With r²SCAN+D3(BJ), we obtain for Ga₄SSe₃ in No. 156 a lattice constant a of 3.711 Å, a lattice constant c of 31.83 Å, a density of 4.793 g/cm³, a mean distance to the nearest neighbour of 2.419 Å, a shortest distance from S to its first shell of neighbours of 2.367 Å and a longest distance from S to its first shell of neighbours of 2.368 Å.